DFT results

ZnGa2SnN4 (space group Pm) / PET-MAD-S 1.6 (machine-learned potential) / volume per atom: 12.4 Å³ per atom